First-principles data

compound & space group & case & method & remark & surface energy σ [J m-2] \\
\hline
chalcopyrite CuBSe2 & I-42d & (110) surface, 7.4 Å film & HISS & doubtful: it includes the strain energy of another functional's geometry & 0.31 \\
Zr$_2$InN (zirconium indium nitride) & Cmcm, orthorhombic & (001) surface plane, t$_{film}$ = 9.2 Å & HSE & doubtful: it includes the strain energy of another functional's geometry & 1.27 \\
tetragonal TlS & I4/mcm & (100) surface, 7.7 Å film & r²SCAN & - & 0.19 \\
(010) ordered AlAs$_{0.5}$Sb$_{0.5}$ surface & R-3m, rhombohedral & t$_{film}$ = 7.6 Å & GGA-PBEsol & - & 0.71 \\
(110) intermetallic Ag$_3$Cu$_7$ surface & P4/mmm, tetragonal & t$_{film}$ = 4.0 Å & r²SCAN & - & 1.35 \\
(100) intermetallic LaRhAgGa$_2$ surface & P4/nmm, tetragonal & t$_{film}$ = 4.3 Å & PET-OMAD-S (machine-learned potential) & - & 1.02 \\
(110) ordered Zr$_{0.2}$Ti$_{0.8}$Fe surface & P4/mmm, tetragonal & t$_{film}$ = 6.3 Å & r²SCAN & doubtful & 2.13 \\
(010) BHf$_3$Se$_3$ surface & P2$_1$/m, monoclinic & t$_{film}$ = 3.6 Å & SevenNet-l3i5 (machine-learned potential) & - & 1.04 \\